{"formula": "La5B4N9", "sg": "Pbcm", "xc": "r²SCAN", "magnetic moment [μB/atom]": 0.00}
{"formula": "TaW4", "sg": "R-3m", "xc": "r²SCAN", "average volume per atom [Å³/atom]": 16.2}
{"formula": "Ta3Si", "sg": "P4_2/n", "xc": "r2SCAN, for the best-conducting or the mean polarisation", "remark": "above a zero of ε1 at 0.63 eV that is too damped to count", "ħω_p of the lowest plasmon (most conductive polarisation or polarisation average) [eV]": 21.41}
{"formula": "TiRh2Be", "sg": "Fm-3m", "xc": "phonons alone in r2SCAN, at 300 K", "electron λ_mfp (300 K, r2SCAN, any SOC correction applied) [nm]": 57.7, "phonon-limited electrical resistivity at 300 K (r2SCAN, including any spin-orbit correction) [μΩ·cm]": 10.22}
{"formula": "Li4Ca3", "sg": "P-6m2", "xc": "vdW-DF-cx", "magnetic moment [μB/atom]": 0.00}
{"formula": "ScCoSn", "sg": "Pnma", "xc": "r2SCAN, from the optical spectrum", "conduction-electron plasma energy [eV]": 1.46}
{"formula": "Sr3Sc(BO3)3", "sg": "R-3", "xc": "r²SCAN", "magnetic moment [μB/atom]": 0.00}
{"formula": "Mg4MnTe5", "sg": "I-4", "xc": "r2SCAN+rVV10", "maximum local magnetic moment [μB]": 4.41, "saturation magnetisation μ_0M_s [T]": 0.00, "min(E_non-FM) − EFM [meV per magnetic atom]": -1}
{"formula": "wolframite-type gallium orthotantalate", "xc": "r²SCAN", "K0 [GPa]": 224}
{"formula": "ilmenite sodium metaantimonate", "case": "temperature: 300", "xc": "HSE", "highest principal lattice thermal conductivity at 300 K from the Peierls–Boltzmann equation with the HSE06 hybrid functional [W/m·K]": 12.25, "isotropic average of κl at 300 K in the absence of isotopic disorder (HSE06 Boltzmann transport calculation) [W/m·K]": 9.24, "Γ_4ph/Γ_total of heat-carrying modes (300 K, BTE, HSE06) [%]": 8.6, "MFP below which phonons contribute 50% of κ_lat at 300 K (HSE06, BTE) [nm]": 42.2, "BTE-calculated a-axis lattice thermal conductivity κL at T = 300 K at the HSE06 level [W/m·K]": 12.25, "κ_lat along the b axis at 300 K from the phonon Boltzmann equation in HSE06 [W/m·K]": 12.25}
{"formula": "magnesite (magnesium carbonate)", "sg": "R-3c", "xc": "an optimally tuned hybrid (PBE-based)", "calculated optimally tuned hybrid-functional separation between the lowest direct gap and the fundamental gap [eV]": 0.47, "tuned short-range Hartree–Fock exchange fraction [%]": 36.6, "mean-square spread of the Wannier orbital chosen for optimal tuning [Å²]": 1.64}
{"formula": "HfTa3C2", "sg": "P-3m1", "xc": "r2SCAN, from the optical spectrum", "conduction-electron plasma energy [eV]": 3.05}
{"formula": "HfZrSb", "sg": "I4/mmm", "xc": "r²SCAN", "average volume per atom [Å³/atom]": 22.3}
{"formula": "La2AuP2O", "sg": "C2/m", "xc": "r2SCAN+rVV10", "theoretical density [g/cm^3]": 7.32, "energy relative to competing phases [meV atom⁻¹]": -58, "cohesive energy Ec [eV atom⁻¹]": 5.67, "DOS(EF) [per eV per atom]": 0.03}
{"formula": "Li6MgPb2", "sg": "P-3m1", "xc": "G0W0 from r2SCAN", "inelastic lifetime τ of 2 eV electrons in the G0W0 approximation [fs]": 7.2, "G₀W₀ IMFP for 2 eV electrons [nm]": 4.1, "G₀W₀ IMFP for 5 eV electrons [nm]": 1.6, "G0W0 hole lifetime at 2 eV [fs]": 4.7, "inelastic scattering length of holes at 2 eV in the G0W0 approximation [nm]": 2.6}
{"formula": "AgInGeSe4", "sg": "I-4", "case": "(1 2 1) face", "xc": "r2SCAN+rVV10", "remark": "may be polar", "surface energy γ [J m-2]": 0.64}
{"formula": "TaBeB", "sg": "P-6m2", "xc": "the Boltzmann equation for a metal (on r2SCAN's electron-phonon coupling, with PBEsol's spin-orbit correction)", "electron λ_mfp (300 K, r2SCAN, any SOC correction applied) [nm]": 77.6, "phonon-limited electrical resistivity at 300 K (r2SCAN, including any spin-orbit correction) [μΩ·cm]": 11.92, "300 K resistivity of 8-nm-wide square nanowires from r2SCAN, corrected for spin-orbit interaction where applicable [μΩ·cm]": 96.8, "Drude relaxation time at 300 K (r2SCAN, with any spin-orbit correction) [fs]": 120.8, "electrical resistivity anisotropy ratio (max/min)": 1.02, "electron-phonon resistivity at 300 K along the direction of highest conductivity [μΩ·cm]": 11.85}
{"formula": "Sr3Ga2N4", "sg": "Pnna", "xc": "HSE", "calculated band gap [eV]": 2.78}
{"formula": "B1 titanium(II) oxide", "xc": "GGA-PBEsol", "shear modulus G [GPa]": 69, "Young's modulus of elasticity [GPa]": 190}
{"formula": "epsilon-oxovanadium(V) phosphate", "sg": "Cc", "xc": "DD-r2SCANH", "Eg^dir − Eg (DD-r2SCANH) [eV]": 0.03}
{"formula": "ZrSnO4", "sg": "P2/c", "xc": "DD-r2SCANH with spin-orbit coupling", "Eg^dir − Eg (DD-r2SCANH) [eV]": 0.18}
{"formula": "AcPt2Zn4", "sg": "P42/mnm", "xc": "r²SCAN", "K0 [GPa]": 107}
{"formula": "chalcopyrite cadmium silicon diarsenide", "xc": "r²SCAN", "κL along a at 300 K (BTE, r2SCAN) [W/m·K]": 7.91, "phonon thermal conductivity along b at 300 K from r²SCAN Boltzmann transport calculations [W/m·K]": 7.91, "phonon thermal conductivity along the c axis at 300 K from r2SCAN Boltzmann transport calculations [W/m·K]": 7.12, "cutoff MFP giving half of the total lattice thermal conductivity at 300 K by the BTE with the r2SCAN meta-GGA [nm]": 243.4, "average lattice thermal conductivity κL at 300 K without isotope scattering (Boltzmann transport equation, r2SCAN) [W/m·K]": 7.76, "four-phonon scattering rate of heat-carrying phonons normalized to their total rate at 300 K (Boltzmann equation, r2SCAN functional) [%]": 13.8}
{"formula": "YNbN2", "sg": "P6_3/mmc", "case": "(0001) face", "xc": "r²SCAN", "surface energy γ [J m-2]": 2.68}